{"compound": "InAl3AsPSb2", "space_group": "Cm", "method": "PBEsol+SOC", "remark": "doubtful: it includes the strain energy of another functional's geometry", "energy of mixing ΔE_mix (reference states: InAl3As2Sb2 and InAl3P2Sb2, both in space group Cm) [meV per atom]": 4.854}